First-principles data

crystal & space group & system & functional & remark & equilibrium activation energy Q for diffusion via Ni vacancies in the Ni-rich limit, measured from its lowest-energy site [eV] & Q (V_Ni mechanism, equilibrium, Si-rich, from the most stable site) [eV] \\
\hline
cubic trinickel silicide (Ni$_3$Si) & #221 & Ag solute, chemical potentials bounded by the elemental phases or spontaneous vacancy formation, competing compounds not considered & optB86b-vdW on r²SCAN geometries & the same calculation in r2SCAN missed its lab check; this route is in doubt & 2.69 & 1.77 \\